Computed values

Task: estimate the r2SCAN+D3(BJ)-ATM result for Ag2In2SeS3 (space group C2).
Answer: formation energy from the elements -0.59 eV/atom

Task: estimate the DFT-PBE result for GaYBN<sub>3</sub> (space group P3m1).
Answer: average electron effective mass 0.23 mₑ